DFT results

Compound; Symmetry; System; Functional; Remark; Result
CsCl-type LiAg; Pm-3m; -2% uniaxial strain along [110]; r2SCAN+D4; -; "density of states within about 0.2 eV of the Fermi level 0.280 states/eV per atom; energy relative to the unstrained cell 0.592 meV/atom; uniaxial stress, positive in tension -0.622 GPa"
ordered Nb₀.₅Ta₀.₅C; R3m; -; TPSS; -; "density of states within about 0.2 eV of the Fermi level 0.415 states/eV per atom; mean Fermi velocity 5.534 10⁵ m/s"
ordered PbGe₀.₂₅Sn₀.₇₅; P2; uniaxial [001] strain of +1%; PBEsol; -; "density of states within about 0.2 eV of the Fermi level 0.176 states/eV per atom; energy relative to the unstrained cell 0.374 meV/atom; uniaxial stress, positive in tension 0.319 GPa"
B2 ruthenium aluminide; -; under 3 GPa; LAK; -; "density of states within about 0.2 eV of the Fermi level 0.770 states/eV per atom; mean Fermi velocity 5.734 10⁵ m/s"
RuNiAl₂; P4/mmm; -; LAK; -; "density of states within about 0.2 eV of the Fermi level 0.327 states/eV per atom; mean Fermi velocity 5.570 10⁵ m/s"
W₃Al; Pm3̄n; -; r2SCAN; -; "density of states within about 0.2 eV of the Fermi level 0.392 states/eV per atom; shear modulus (Hill average) 155.4 GPa; Young's modulus (Hill average) 390.6 GPa; elastic constant C11 541.0 GPa; elastic constant C12 131.2 GPa; elastic constant C44 129.0 GPa"
ScNbSe₃; R3̄; -; SCAN; doubtful; density of states within about 0.2 eV of the Fermi level 0.530 states/eV per atom
K4Cd2CS2; P4/mmm; at 0.5 GPa; revPBE; -; density of states within about 0.2 eV of the Fermi level 0.537 states/eV per atom